{"compound": "cubic ZnSe", "system": "substitutional lead on the zinc site (PbZn)", "method": "r2SCAN meta-GGA", "nearest-neighbor Pb-Se distance (charge state +2) [Å]": 2.64, "off-center displacement of Pb (charge state +2) [Å]": 0.08}